DFT results

Crystal	Symmetry	System	Method	Result
BAlP2	R3m	-	PBEsol	mass per unit volume 2.615 g/cm^3; mean nearest-neighbor separation 2.076 angstrom; cell length a 3.505 angstrom; lattice parameter c 17.86 angstrom; ⟨dNN⟩ (B site, 4-fold coordination) 2.075 angstrom
CrAsSe4	-	sheet, strained -1.5% along both in-plane axes	PBEsol	D(E) averaged from about 0.2 eV below to about 0.2 eV above EF 0.464 states/eV per atom; spin polarization near the Fermi level 32.74 %; maximum local spin moment 2.340 μB; total energy per atom referenced to zero strain 5.051 meV/atom; average in-plane stress (tensile positive) -1.504 N/m